{"compound": "La4NiSn8", "space_group": "Pmm2", "method": "r2SCAN+rVV10", "net spin moment [μ_B/atom]": 0.00}